Computed values

r2SCAN+rVV10 run on individual Co adatom on Cu(100) at +3% (tensile) in-plane biaxial strain (remark: not checked against measurements) finished: activation energy for adatom hopping along the easiest direction = 0.692 eV, exchange diffusion barrier with a surface atom = 0.627 eV